Q: What does CCSD(T)//ωB97X-D3(BJ) give for the gas-phase DEA reaction SiHF₂I + e⁻ → SiHFI⁻ + F (remark: not checked against measurements)?
A: The thermochemical threshold energy at 0 K is 4.33 eV.

Task: estimate the B2GP-PLYP-D3(BJ)//ωB97X-D3(BJ) result for the gas-phase ion-pair formation e⁻ + V(vinyl)Cl3 → V(vinyl)Cl2⁺ + Cl⁻ + e⁻ (remark: not checked against measurements; a ground state's spin is unsure).
Answer: thermochemical threshold energy at 0 K 7.94 eV

Task: estimate the ωB97M-V//ωB97X-D3(BJ) result for the gas-phase dissociative ionization e⁻ + GeCl2(OiPr) → GeCl(OiPr)⁺ + Cl + 2 e⁻ (remark: not checked against measurements).
Answer: thermochemical threshold energy at 0 K 11.22 eV

Task: estimate the ωB97M-V//ωB97X-D3(BJ) result for the gas-phase dissociative ionization e⁻ + Ga(NEt2)2 → Ga(NEt2)⁺ + NEt2 + 2 e⁻ (remark: not checked against measurements).
Answer: thermochemical threshold energy at 0 K 8.14 eV